DFT (r2SCAN) gives a strontium atom occupying a lanthanum lattice site in IrLa (P6₃/mmc) (1 in 16) a substitution energy of 1.51 eV.